Crystal; Space group; Method; Result; measured
Ti4RuSi3; I4/mcm; DFT (PBE); ΔEf -0.73 eV/atom; -
BaP2N4; Ima2; DFT (r2SCAN); magnetic moment per atom 0.00 μ_B/atom; -
ThPb; Amm2; DFT (r2SCAN); "crystallographic density Dx 11.78 g/cm3; signed distance to the hull of all other phases (positive above) 80 meV per atom; atomisation energy per atom 4.78 eV/atom; density of states at the Fermi level 0.71 per eV per atom"; ThPb (tetragonal, related to α-ThSi2, I41/amd): density = 12.51 g/cm³ (X-ray density, X-ray powder diffraction)
LaCuO2; P4/nmm; DFT (r2SCAN); magnetic moment per atom 0.00 μ_B/atom; -